crystal & system & functional & remark & ¹⁷O QCC (C_Q) [MHz] \\
\hline
In₂O₃ (amorphous) & O atom (bonded to 4 In; 2.78 Å from the defect) at interstitial H (charge +1; as a hydroxyl; nearest metals In at 2.5 Å, In at 2.6 Å, In at 2.7 Å, In at 2.7 Å and In at 2.7 Å) & HSE06 on r2SCAN geometries & such values missed their lab check; a learned potential made the glass & -2.82 \\